Au3Cu3Sn2 (space group No. 25) was studied in vdW-DF-C09, where its ΔHf equals 0.00 eV atom⁻¹.